First-principles data

monoclinic (P21/c) HfO2 (clamped to the polar phase's (001) plane at 0% biaxial strain, in its own lowest orientation) was studied in r2SCAN+rVV10 (remark: not checked against measurements), where its computed energy band gap equals 4.67 eV.

Within r2SCAN+rVV10, the (31-40) 180° domain wall in wurtzite ZnO (an IDB* with a kink every 3½ cells, whose step moves those kinks, at -2% biaxial strain across the polar axis) (remark: not checked against measurements; small changes of the gap are unreliable) is found to have a computed energy band gap (of a single domain, on the supercell's k-mesh) of 1.19 eV, a computed energy band gap (with the walls, on the supercell's k-mesh) of 1.18 eV, a valence-band offset relative to a single domain of 0.05 eV and an E$_c$ − E$_c$(single domain) of 0.04 eV.

Within r2SCAN+rVV10, the 180° domain wall on (110) in polar orthorhombic (Pca21) Hf0.75Zr0.25O2 (with the tetragonal pattern kept and the polar layers shifted by half a cell, cations ordered with one Zr in each 12-atom cell) (remark: not checked against measurements) is found to have a computed energy band gap (of a single domain, on the supercell's k-mesh) of 4.71 eV, a computed energy band gap (with the walls, on the supercell's k-mesh) of 4.59 eV, a valence-band offset relative to a single domain of 0.09 eV and an E$_c$ − E$_c$(single domain) of -0.02 eV.

Within DFT-LDA, monoclinic P21/c Hf$_{0.75}$Zr$_{0.25}$O$_2$ with uncompensated V_O on 4.69% of the O sites (stress-free, one quasi-random Hf24Zr8O61 cell) (remark: not checked against measurements) is found to have a computed energy band gap (counting any defect levels) of 0.71 eV.

Within DD-PBE0 on r2SCAN+rVV10 geometries, TiO$_2$ (rutile) ((110) film at +2% biaxial strain, space group Ima2) (remark: not checked against measurements) is found to have a computed energy band gap of 3.10 eV.

polar o-HfO$_2$ with 3.12% of the cations replaced by Ba and 1.56% of the O sites left vacant as compensation (stress-free, one quasi-random Hf31BaO63 cell, uniform polarization reversal with the polar and spacer layers swapping roles) was studied in HSE06 on r2SCAN+rVV10 geometries (remark: another path to the same state is lower), where its computed energy band gap (at the transition state) equals 5.71 eV.

Within r2SCAN meta-GGA, ZrO$_2$ + 6.25 at.% Y (cation basis), orthorhombic Pbca, antipolar, with 1.56% of O sites empty to balance the dopant charge (clamped to the polar phase's (111) plane at -2% biaxial strain, in its own lowest orientation, one quasi-random Zr30Y2O63 cell) (remark: not checked against measurements) is found to have a computed energy band gap (counting any defect levels) of 3.78 eV.

layered hexagonal AlN co-doped with 12.5 cat% Ca and 12.5 cat% Ti, held flat (stress-free, one quasi-random Al36Ca6Ti6N48 cell) was studied in HSE06 on r2SCAN+rVV10 geometries (remark: this method missed its lab check), where its computed energy band gap (counting any defect levels) equals 2.01 eV.

layered h-GaN (constrained flat) doped with 2.08 cat.% Mg and with O on 2.08% of the anion sites (stress-free, one quasi-random Ga47MgN47O cell) was studied in HSE06 on r2SCAN+rVV10 geometries (remark: this method missed its lab check), where its computed energy band gap (counting any defect levels) equals 2.73 eV.

polar orthorhombic (Pca21) Hf0.5Zr0.5O2 with Ga on 6.25% of the cation sites and compensating vacancies on 1.56% of the O sites ((111) film at +2% biaxial strain, one quasi-random Hf15Zr15Ga2O63 cell) was studied in HSE06 on r2SCAN+rVV10 geometries (remark: not checked against measurements), where its computed energy band gap (counting any defect levels) equals 5.06 eV.

wurtzite AlN with Ca on 4.17% of the cation sites and Hf on 4.17% of the cation sites (stress-free, one quasi-random Al44Ca2Hf2N48 cell) was studied in DFT (PBEsol) (remark: the same calculation in HSE06 missed its lab check), where its computed energy band gap (counting any defect levels) equals 3.39 eV.

Within DFT (PBEsol), Ti-doped monoclinic Hf$_{0.5}$Zr$_{0.5}$O$_2$ (P21/c) with 6.25% of cation sites substituted (clamped to the polar phase's (001) plane at +1% biaxial strain, in its own lowest orientation, one quasi-random Hf15Zr15Ti2O64 cell) (remark: not checked against measurements) is found to have a computed energy band gap (counting any defect levels) of 3.04 eV.

Within HSE06 on r2SCAN+rVV10 geometries, wurtzite Al$_{0.67}$Sc$_{0.33}$N with 8.33% La on the cation sublattice (stress-free, one quasi-random Al28Sc16La4N48 cell, uniform polarization reversal through the layered hexagonal structure) is found to have a computed energy band gap (at the transition state) of 2.31 eV.

4L-MoSe$_2$ in the AbA/CaC/BcB/CbC configuration (sites lettered from the bottom, anions in capitals) was studied in HSE06 on r2SCAN+rVV10 geometries (remark: not checked against measurements), where its computed energy band gap equals 1.53 eV.

rock salt-type AlN:Ca,Si (8.33% Ca, 8.33% Si, relative to all cations) (stress-free, one quasi-random Al40Ca4Si4N48 cell) was studied in HSE06 on r2SCAN+rVV10 geometries (remark: this method missed its lab check), where its computed energy band gap (counting any defect levels) equals 5.03 eV.

Within DD-PBE0 on r2SCAN+rVV10 geometries, MgO in the rock-salt structure ((111) film clamped to the lattice of NbN, space group R-3m) (remark: not checked against measurements) is found to have a computed energy band gap of 6.72 eV.

4L-WSe$_2$ in the AbA/CaC/BcB/CbC configuration (sites lettered from the bottom, anions in capitals) was studied in rev-vdW-DF2 with spin-orbit coupling (remark: not checked against measurements), where its computed energy band gap equals 0.91 eV.

Within DFT-LDA, MgO in the rock-salt structure ((001) film at -2% biaxial strain, space group I4/mmm) (remark: not checked against measurements) is found to have a computed energy band gap of 5.29 eV.

wurtzite-type Al$_{0.75}$Sc$_{0.25}$N substituted with magnesium on 6.25% of the cation sites and compensating nitrogen vacancies on 2.08% of the nitrogen sites (stress-free, one quasi-random Al33Sc12Mg3N47 cell, lowest unconstrained path found for polarization reversal in 48 formula units) was studied in HSE06 on r2SCAN+rVV10 geometries, where its computed energy band gap (at the transition state) equals 2.00 eV.

anatase TiO$_2$ co-doped with 1 Ga substituting for Ti and 1 interstitial H per 16 formula units (lowest arrangement found, stress-free, space group P1) was studied in DD-PBE0 on r2SCAN+rVV10 geometries (remark: not checked against measurements), where its computed energy band gap equals 3.56 eV.

Within DFT-LDA, HfO$_2$ + 3.12 at.% Ba (cation basis), orthorhombic Pbca, antipolar, with 1.56% of O sites empty to balance the dopant charge (clamped to the polar phase's (001) plane at -3% biaxial strain, in its own lowest orientation, one quasi-random Hf31BaO63 cell) (remark: not checked against measurements) is found to have a computed energy band gap (counting any defect levels) of 4.05 eV.

Within HSE06 on r2SCAN+rVV10 geometries, wurtzite GaN with B on 4.17% of the cation sites (stress-free, one quasi-random Ga46B2N48 cell, lowest unconstrained path found for polarization reversal in 48 formula units) is found to have a computed energy band gap (at the transition state) of 3.21 eV.

Pca2₁ ZrO$_2$ with 6.25% Si on the cation sites (clamped to the polar phase's (111) plane at 0% biaxial strain, in its own lowest orientation, one quasi-random Zr30Si2O64 cell) was studied in r2SCAN meta-GGA (remark: not checked against measurements), where its computed energy band gap (counting any defect levels) equals 4.31 eV.

La-doped layered hexagonal Al$_{0.75}$Sc$_{0.25}$N (8.33% of cation sites, layers held flat) (stress-free, one quasi-random Al32Sc12La4N48 cell) was studied in HSE06 on r2SCAN+rVV10 geometries (remark: this method missed its lab check), where its computed energy band gap (counting any defect levels) equals 2.61 eV.

polar orthorhombic (Pca21) Hf0.5Zr0.5O2 with Ce on 6.25% of the cation sites ((111) film at -3% biaxial strain, one quasi-random Hf15Zr15Ce2O64 cell, uniform polarization reversal with oxygen crossing the cation planes, through Pbcm) was studied in HSE06 on r2SCAN+rVV10 geometries, where its computed energy band gap (at the transition state) equals 3.99 eV.

wz-AlN:Mg,Mo with 37.5% Mg and 12.5% Mo as percentages of all cation sites (stress-free, one quasi-random Al24Mg18Mo6N48 cell) was studied in HSE06 hybrid DFT (remark: this method missed its lab check; an electronic state is unsure), where its computed energy band gap (counting any defect levels) equals 0.75 eV.

Within r2SCAN meta-GGA, wurtzite Al$_{0.67}$Sc$_{0.33}$N with 8.33% Ga on the cation sublattice ((0001) film at -3% biaxial strain, one quasi-random Al28Sc16Ga4N48 cell) (remark: the same calculation in HSE06 missed its lab check) is found to have a computed energy band gap (counting any defect levels) of 3.93 eV.

tetragonal (P42/nmc) HfO2 with Co on 6.25% of the cation sites and compensating vacancies on 3.12% of the O sites (stress-free, one quasi-random Hf30Co2O62 cell) was studied in HSE06 on r2SCAN+rVV10 geometries (remark: not checked against measurements; the tetragonal cell is distorted, and is tetragonal only on average), where its computed energy band gap (counting any defect levels) equals 4.85 eV.

Within HSE06 on r2SCAN+rVV10 geometries, polar o-Hf$_{0.5}$Zr$_{0.5}$O$_2$ with 18.8% of the cations replaced by Sb and 4.69% of the O sites left vacant as compensation (stress-free, one quasi-random Hf13Zr13Sb6O61 cell) (remark: not checked against measurements) is found to have a computed energy band gap (counting any defect levels) of 3.44 eV.

Within HSE06 on r2SCAN+rVV10 geometries, polar orthorhombic (Pca21) ZrO$_2$ with La on 6.25% of the cation sites and Ta on 6.25% of the cation sites (stress-free, one quasi-random Zr28La2Ta2O64 cell) (remark: not checked against measurements) is found to have a computed energy band gap (counting any defect levels) of 5.22 eV.

Within HSE06 on r2SCAN+rVV10 geometries, zinc blende Al0.75Sc0.25N with Zr on 12.5% of the cation sites and compensating vacancies on 4.17% of the cation sites (stress-free, one quasi-random Al28Sc12Zr6N48 cell) (remark: this method missed its lab check) is found to have a computed energy band gap (counting any defect levels) of 2.61 eV.

polar o-ZrO$_2$ with 6.25% of the cations replaced by Sc and 1.56% of the O sites left vacant as compensation ((111) film at +1% biaxial strain, one quasi-random Zr30Sc2O63 cell) was studied in DFT (PBEsol) (remark: not checked against measurements), where its computed energy band gap (counting any defect levels) equals 3.44 eV.